Calculated properties

RPBE run on Al in Fm-3m, diffusion of Al-site Sn via Al vacancies, path: the lowest for long-range travel (remark: the same calculation in PBEsol missed its lab check) finished: lowest principal value of the saddle's elastic dipole less the ground state's orientation average (positive if it expands the crystal) = -0.3 eV, middle principal value of the saddle's elastic dipole less the ground state's orientation average (positive if it expands the crystal) = 1.4 eV, highest principal value of the saddle's elastic dipole less the ground state's orientation average (positive if it expands the crystal) = 4.6 eV